First-principles data

With PET-OMat-S (machine-learned potential), we obtain for SnIn2Cl4 in C2/m, #12 an enthalpy of formation of -1.06 eV atom⁻¹. With DFT (PBEsol), we obtain for LiTaF6 (lithium hexafluorotantalate) in P4_2/mcm, #132 a V/N of 12.3 Å^3/atom. With DFT (PBEsol), we obtain for USn3 in Pm-3m (remark: not the ground state) a bulk modulus B of 82 GPa. With rev-vdW-DF2, we obtain for CuP2CrSe6 in C2, #5 a largest local magnetic moment (spin contribution) of 2.828 μB. With DFT (r2SCAN), we obtain for GaCoMgO4 in Imma, #74 a V/N of 9.7 Å^3/atom. Calculations on Zn2HgMgTe4 in Ama2, #40 with PBE0 yield a theoretical Eg of 2.18 eV. With PBEsol+DMFT, we obtain for AlTi4C2O in P-6m2, #187 (in the Ti4GaC2O lattice) a largest long-lived d-shell local moment in the paramagnetic state of 0.062 μB, a largest instantaneous d-shell moment m_inst of 1.562 μB and a quasiparticle mass enhancement of 1.142. With DFT (r2SCAN), we obtain for HgCd4S2Te3 in Cm, #8 a harmonic average of the effective mass of holes over crystal directions of 0.192 m_e. Calculations on Os4O5 in Cmcm, #63 with DFT (r2SCAN) yield an enthalpy of formation of -0.21 eV atom⁻¹. With hybrid DFT (HSE06), we obtain for SnC in R3m a theoretical direct band gap of 1.641 eV. With DFT (r2SCAN), we obtain for Sc2CdO4 in Fd-3m, #227 (P = 4 GPa) a theoretical Eg of 3.50 eV. Calculations on LaBi2 in Pnma with SevenNet-l3i5 (machine-learned potential) yield a Hill-averaged shear modulus GH of 13.20 GPa, a VRH-averaged elastic modulus E of 36.44 GPa, an E − E(Cmcm) of 8.34 meV atom⁻¹, a Poisson's ratio νH in the Hill approximation of 0.380, a longitudinal wave velocity of the polycrystalline aggregate of 2.675 km s⁻¹ and an aggregate shear-wave velocity VS of 1.177 km s⁻¹.